1. clean Cu(100) surface, one impact of a neutral 25 eV Ar atom, incidence: normal, aim offset: 0.1 Å from the highest Cu, impact parameters: 0.10 Å (Cu, top) and 1.69 Å (Cu, 1.8 Å below top), slab: 0 K, depth origin: highest host atom (negative = above): r²SCAN molecular dynamics (remark: one trajectory, not a mean) kinetic energy of the projectile (at 45.6 fs) 2.66 eV, kinetic energy of the projectile (at 63.2 fs) 2.98 eV, kinetic energy of the projectile (at 79.6 fs) 3.03 eV, kinetic energy of the projectile (at 95.6 fs) 3.05 eV
2. β-Si3N4(0001) slab with 6.0 F atoms and 6.0 NH groups per nm², one impact of a neutral 50 eV Ar atom, vertical incidence, aimed 0.1 Å from the highest Si, line passing 0.93 Å from an F at z = +1.1 Å and 0.10 Å from an Si at z = −0.1 Å (z up from the top), slab 0 K, depth below the host's top atom, negative above: r²SCAN molecular dynamics (remark: one trajectory, not a mean) kinetic energy of the projectile (at 26.1 fs) 9.23 eV, kinetic energy of the projectile (at 39.7 fs) 3.09 eV, kinetic energy of the projectile (at 58.6 fs) 2.05 eV, kinetic energy of the projectile (at 76.5 fs) 2.58 eV, kinetic energy of the projectile (at 93.5 fs) 2.90 eV, kinetic energy of the projectile (at 110.2 fs) 2.99 eV
3. amorphous SiO2 with 4.1 Si-CH3 per nm², one impact of a neutral 25 eV Kr atom, incident along the normal, on a line that passes 0.98 Å from H 1.2 Å above the top and 1.54 Å from H 1.4 Å above the top, slab at 0 K, depths below the host's highest atom, negative above it: r²SCAN molecular dynamics (remark: the total energy wasn't well conserved; one trajectory, not a mean; a learned potential made the glass) kinetic energy of the projectile (at 50.8 fs) 10.93 eV, kinetic energy of the projectile (at 64.5 fs) 7.87 eV, kinetic energy of the projectile (at 174.6 fs) 5.14 eV, kinetic energy of the projectile (at 349.4 fs) 2.18 eV, kinetic energy of the projectile (at 489.4 fs) 1.52 eV, kinetic energy of the projectile (at 668.7 fs) 2.07 eV
4. uncovered amorphous InGaZnO4 surface, one impact of a neutral 5 eV F atom, normally incident, aim offset 0.1 Å from the highest In atom, line passing O (at the top) at 1.69 Å and In (1.2 Å below the top) at 0.10 Å, slab 0 K, depth origin at the host's highest atom, increasing downward, negative above: r²SCAN molecular dynamics (remark: the total energy wasn't well conserved; one trajectory, not a mean; a learned potential made the glass) kinetic energy of the projectile (at 1.2 fs) 5.23 eV, kinetic energy of the projectile (at 9.8 fs) 5.47 eV, kinetic energy of the projectile (at 18.1 fs) 5.84 eV, kinetic energy of the projectile (at 26.3 fs) 4.28 eV, kinetic energy of the projectile (at 31.4 fs) 0.39 eV, kinetic energy of the projectile (at 42.1 fs) 2.69 eV